Computed values

rhombohedral ordered PbZr0.5Ti0.5O3 (R3); DD-r²SCANH with spin-orbit coupling; calculated band gap: 4.10 eV
sodalite-type Sr4Al6O12Te; DD-r²SCANH with spin-orbit coupling; calculated band gap: 4.98 eV
Sr10(PO4)6S (P-3); r2SCAN; calculated band gap: 3.89 eV
Ag4Bi2O5 (Pnna); r2SCAN; calculated band gap: 2.03 eV
Y3CoO6 (R-3); r2SCAN; calculated band gap: 2.14 eV
Mg4Te3Se (P-4m2); HSE06; calculated band gap: 3.06 eV
beta-NaGaO2; r2SCAN; calculated band gap: 3.56 eV
spinel CdFe2O4; HSE06; calculated band gap: 3.41 eV; vs measured: band gap 2.3 eV (n-type electrode)
SmTi4N6 (C2/m); r2SCAN (remark: 4f levels left out); calculated band gap: 0.00 eV
cubic Gd3ScO6 (Ia-3); HSE06; calculated band gap: 4.91 eV
BaAu4Al4 (I4/m); r2SCAN; calculated band gap: 0.00 eV
zinc-blende BeS (F-43m); r2SCAN; calculated band gap: 3.59 eV; vs measured: band gap 5.5 eV
tetragonal In2GeS (I-42d); HSE06; calculated band gap: 0.62 eV
Y2HfO5 (Cmcm); DD-RSH-CAM with spin-orbit coupling; calculated band gap: 7.36 eV
trigonal PbSb4S7 (P-3m1); HSE06+D3; calculated band gap: 0.60 eV
trigonal La10MgTi7O30 (P3); HSE06; calculated band gap: 4.05 eV
rhombohedral ordered Cd0.5Zn0.5Te0.5Se0.5 (R3m); HSE06+D3; calculated band gap: 1.72 eV
orthorhombic LiSrBS3 (Pnma); r2SCAN; calculated band gap: 2.78 eV
orthorhombic SiAs4Se8 (C222); HSE06; calculated band gap: 2.29 eV
double perovskite Ca2InTaO6; HSE06; calculated band gap: 5.66 eV
BiSc3Te2 (Immm); r2SCAN; calculated band gap: 0.00 eV
Ca2MgO3 (P-3m1); r²SCAN0; calculated band gap: 6.86 eV
β-AlF3; r2SCAN; calculated band gap: 8.91 eV; vs measured: AlF3 (R-3c): band gap 11.0 eV (approximate value)
tetragonal ErOI (P4/nmm); HSE06+D3 (remark: 4f levels left out); calculated band gap: 4.33 eV
orthorhombic TiMo (Cmmm); r2SCAN; calculated band gap: 0.00 eV
Mg3Ga2S6 (R-3m); HSE06; calculated band gap: 2.37 eV
Ti2SnO6 (P42/mnm); HSE06; calculated band gap: 3.27 eV
Y2O2(CN2) (P-3m1); HSE06; calculated band gap: 5.20 eV
K3In4Bi4 (C2/m); r²SCAN+rVV10; calculated band gap: 0.00 eV
tetragonal Cu2SeBr (I-42d); HSE06; calculated band gap: 0.00 eV
monoclinic Si2TeS2 (Cc); DD-RSH-CAM with spin-orbit coupling; calculated band gap: 2.60 eV
hexagonal Hf2Zr2AuC3 (P63/mmc); r2SCAN; calculated band gap: 0.00 eV